When a (10-10) thin film of PtCuSn2 (about 11 Å thick) is calculated with GGA-PBE, the calculated band gap is 0.00 eV.
We ran r²SCAN on TaMoO4 in #14 and found that its calculated band gap is 0.00 eV.
We ran GGA-PBEsol on the (100) surface of Cd5S2Se2Te in I-4m2 (6.5 Å film) and found that its calculated band gap is 1.20 eV.
When Al2PAs (11-20) in #160 (17.7 Å film) is calculated with HSE, the calculated band gap is 1.65 eV.
We ran HSE on a nanosheet of CrNbSe4 in #31 (1 layer) and found that its calculated band gap is 0.00 eV.
We ran GGA-PBE on the (11-20) surface of wurtzite BeO in P63mc (10.8 Å film) and found that its calculated band gap is 6.81 eV. Measurements on bulk BeO (P63mc) find a band gap of 10.5 eV (300 K, average over anisotropy).
When HfZr2N3 (110) in #139 (6.8 Å film) is calculated with GGA-PBEsol, the calculated band gap is 0.00 eV.
We ran LDA on WCoAl in #151 and found that its calculated band gap is 0.00 eV.
When a nanosheet of WMoO6 in #31 (1 layer) is calculated with vdW-DF2, the calculated band gap is 1.05 eV.
We ran LAK on Fe6Co4NiPd in #139 and found that its calculated band gap is 0.00 eV.
We ran PBE+D3 on In2AlAs2Sb (100) in #44 (8.7 Å film) and found that its calculated band gap is 0.95 eV.
We ran PBE0 on MgCd2Cl6 in #162 and found that its calculated band gap is 5.89 eV.